Calculated properties

aluminum-doped α-Ga2O3 (R-3c), 3.12% Ga-site substitution, 1.3×10²¹ cm⁻³ (periodic dopants in charge state q = 0, undoped lattice parameters from r2SCAN, w/o SOC) was studied in r2SCAN (remark: not checked against measurements), where its number of free carriers per dopant in the host's bands equals 0.00.
Within r2SCAN, 4H-SiC (P63mc) with Te on 0.781% of the C sites (3.8×10²⁰ cm⁻³) (periodic array of neutral dopants, site beside 4 Si (hexagonal), at the undoped r2SCAN lattice, site symmetry m, no spin-orbit coupling) (remark: not checked against measurements; another form is close in energy, and other methods may prefer it; one dopant per cell can't show mixed charge states) is found to have a number of free carriers per dopant in the host's bands of 0.00.
AlP (F-43m) at a substitutional C doping level of 7.6×10²⁰ cm⁻³ (Al-site dopant fraction x = 3.12%) (periodic dopants in charge state q = 0, undoped lattice parameters from r2SCAN, w/o SOC) was studied in TASK on r²SCAN geometries (remark: not checked against measurements; one dopant per cell can't show mixed charge states), where its number of free carriers per dopant in the host's bands equals 0.00.
InSb (F-43m) at a substitutional Bi doping level of 9.0×10²⁰ cm⁻³ (Sb-site dopant fraction x = 6.25%) (ordered doping with neutral centers, lattice parameters constrained to undoped r2SCAN+rVV10 values, excluding spin-orbit coupling) was studied in HSE06 on r²SCAN geometries (remark: not checked against measurements), where its number of free carriers per dopant in the host's bands equals 0.00, its calculated band gap of the undoped host equals 0.315 eV and its calculated gap between the doped cell's filled and empty bands (at the sampled k-points) equals 0.231 eV.
Within r2SCAN, heavily oxygen-doped 4H-SiC (P6_3mc) with 1.56% silicon-site substitution (7.6×10²⁰ cm⁻³) (neutral charge state, periodic dopant images, hexagonal site coordinated by 4 C, cell held at the pristine r2SCAN lattice, point symmetry m (Cs), SOC neglected) (remark: not checked against measurements; another form is close in energy, and other methods may prefer it; one dopant per cell can't show mixed charge states) is found to have a number of free carriers per dopant in the host's bands of 0.00.
Se-doped 2H-MoTe2 (P63/mmc) with 1% of Te sites substituted (2.6×10²⁰ cm⁻³) (layered bulk, neutral dopants in a periodic supercell, undoped r2SCAN+rVV10 lattice parameters, without SOC) was studied in LAK on r²SCAN+rVV10 geometries (remark: not checked against measurements), where its number of free carriers per dopant in the host's bands equals 0.00.
Within HSE06 on r²SCAN geometries, InSb (F-43m) with P on 3.12% of the Sb sites (4.5×10²⁰ cm⁻³) (periodic array of neutral dopants, at the undoped r2SCAN+rVV10 lattice, no spin-orbit coupling) (remark: not checked against measurements) is found to have a number of free carriers per dopant in the host's bands of 0.00, a calculated band gap of the undoped host of 0.317 eV and a calculated gap between the doped cell's filled and empty bands (at the sampled k-points) of 0.246 eV.
MgZnO2 in space group Pmc2₁ doped to 1.3×10²¹ cm⁻³ with Zr on the Zn sublattice (6.25% of sites) (neutral dopants arranged periodically in an ordered alloy, fixed undoped r2SCAN cell, without spin-orbit interaction) was studied in LAK on r²SCAN geometries (remark: not checked against measurements; one dopant per cell can't show mixed charge states), where its number of free carriers per dopant in the host's bands equals 0.00.
Sn-substituted anatase TiO2 (I41/amd) ([Sn] = 1.8×10²¹ cm⁻³, 6.25% of Ti sites) (periodic dopants in charge state q = 0, undoped lattice parameters from r2SCAN, w/o SOC) was studied in HSE06 on r²SCAN geometries (remark: not checked against measurements), where its number of free carriers per dopant in the host's bands equals 0.00, its calculated band gap of the undoped host equals 3.605 eV and its calculated gap between the doped cell's filled and empty bands (at the sampled k-points) equals 3.690 eV.
InP (F-43m) at a substitutional Y doping level of 3.1×10²⁰ cm⁻³ (In-site dopant fraction x = 1.56%) (ordered doping with neutral centers, lattice parameters constrained to undoped r2SCAN+rVV10 values, excluding spin-orbit coupling) was studied in r2SCAN (remark: not checked against measurements), where its number of free carriers per dopant in the host's bands equals 0.00.
Within TASK on r²SCAN geometries, cubic SiC (3C, F-43m) doped with 7.6×10²⁰ cm⁻³ Mg (1.56% of the C sites) (non-SOC calculation, ordered array of charge-neutral dopants, undoped r2SCAN cell parameters, dopant point group 3m) (remark: not checked against measurements; another form is close in energy, and other methods may prefer it; one dopant per cell can't show mixed charge states) is found to have a number of free carriers per dopant in the host's bands of 0.00.
Within TASK on r²SCAN geometries, heavily manganese-doped 3C-SiC (F-43m, doping concentration 1.5×10²¹ cm⁻³, 3.12% Si-site substitution) (periodic dopants in charge state q = 0, undoped lattice parameters from r2SCAN, w/o SOC) (remark: not checked against measurements; one dopant per cell can't show mixed charge states) is found to have a number of free carriers per dopant in the host's bands of 0.00.
Within TASK on r²SCAN geometries, MgZnO2 (Pmc21) with Sn on 3.12% of the Zn sites (6.6×10²⁰ cm⁻³) (ordered alloy, periodic array of neutral dopants, at the undoped r2SCAN lattice, no spin-orbit coupling) (remark: not checked against measurements; one dopant per cell can't show mixed charge states) is found to have a number of free carriers per dopant in the host's bands of 0.00.
In-doped GaN (P63mc, 6.25% of Ga sites substituted, 2.7×10²¹ cm⁻³) (periodic dopants in charge state q = 0, undoped lattice parameters from r2SCAN, w/o SOC) was studied in HSE06 on r²SCAN geometries (remark: not checked against measurements), where its number of free carriers per dopant in the host's bands equals 0.00, its calculated band gap of the undoped host equals 3.199 eV and its calculated gap between the doped cell's filled and empty bands (at the sampled k-points) equals 3.058 eV.
Te-doped AlN (P63mc, 6.25% of N sites substituted, 3.0×10²¹ cm⁻³) (periodic dopants in charge state q = 0, undoped lattice parameters from r2SCAN, w/o SOC) was studied in HSE06 on r²SCAN geometries (remark: not checked against measurements; the structure may be peculiar to so small a cell; one dopant per cell can't show mixed charge states), where its number of free carriers per dopant in the host's bands equals 0.00.
Within r2SCAN, rutile GeO2 (P42/mnm) doped with Mo on 4.17% of the Ge sites (1.5×10²¹ cm⁻³) (periodic dopants in charge state q = 0, undoped lattice parameters from r2SCAN, w/o SOC) (remark: not checked against measurements; one dopant per cell can't show mixed charge states) is found to have a number of free carriers per dopant in the host's bands of 0.00.
C-doped cubic BN (F-43m) with 1.56% of the B sites substituted (1.3×10²¹ cm⁻³) (non-SOC calculation, ordered array of charge-neutral dopants, undoped r2SCAN cell parameters, dopant point group 3m) was studied in TASK on r²SCAN geometries (remark: not checked against measurements; one dopant per cell can't show mixed charge states), where its number of free carriers per dopant in the host's bands equals 0.00.
Within TASK on r²SCAN geometries, Zn2SnO4 (P4122) with 12.5% of the Sn sites occupied by Ti (1.5×10²¹ cm⁻³) (periodic dopants in charge state q = 0, undoped lattice parameters from r2SCAN, w/o SOC) (remark: not checked against measurements) is found to have a number of free carriers per dopant in the host's bands of 0.00.
Within HSE06 on r²SCAN geometries, Cd-doped 4H-SiC (P6₃mc, 3.0×10²¹ cm⁻³, 6.25% of C sites substituted) (periodic supercell, dopant charge state q = 0, h site next to 4 Si, undoped r2SCAN cell parameters, site point group 3m, SOC not included) (remark: not checked against measurements; the structure may be peculiar to so small a cell; another form is close in energy, and other methods may prefer it; one dopant per cell can't show mixed charge states) is found to have a number of free carriers per dopant in the host's bands of 0.00.
Within r2SCAN, In2O3:La (Ia-3, [La] = 4.8×10²⁰ cm⁻³, 1.56% of In sites) (periodic supercell, dopant charge state q = 0, site next to 6 O, undoped r2SCAN cell parameters, site point group 2, SOC not included) (remark: not checked against measurements; another form is close in energy, and other methods may prefer it) is found to have a number of free carriers per dopant in the host's bands of 0.00.
BP (F-43m) with O on 3.12% of the P sites (1.3×10²¹ cm⁻³) (periodic array of neutral dopants, at the undoped r2SCAN lattice, site symmetry 3m, no spin-orbit coupling) was studied in r2SCAN (remark: not checked against measurements; one dopant per cell can't show mixed charge states), where its number of free carriers per dopant in the host's bands equals 0.00.
AlP (F-43m) with C on 1.56% of the Al sites (3.8×10²⁰ cm⁻³) (periodic array of neutral dopants, at the undoped r2SCAN lattice, no spin-orbit coupling) was studied in LAK on r²SCAN geometries (remark: not checked against measurements; one dopant per cell can't show mixed charge states), where its number of free carriers per dopant in the host's bands equals 0.00.
Within r2SCAN, P6_3mc GaN with a substitutional B_Ga concentration of 6.1×10²⁰ cm⁻³ (1.39% of Ga sites) (periodic dopants in charge state q = 0, undoped lattice parameters from r2SCAN, w/o SOC) (remark: not checked against measurements) is found to have a number of free carriers per dopant in the host's bands of 0.00.
GaP (F-43m) at a substitutional Sc doping level of 7.7×10²⁰ cm⁻³ (Ga-site dopant fraction x = 3.12%) (periodic dopants in charge state q = 0, undoped lattice parameters from r2SCAN, w/o SOC) was studied in HSE06 on r²SCAN geometries (remark: not checked against measurements), where its number of free carriers per dopant in the host's bands equals 0.00, its calculated band gap of the undoped host equals 2.262 eV and its calculated gap between the doped cell's filled and empty bands (at the sampled k-points) equals 2.236 eV.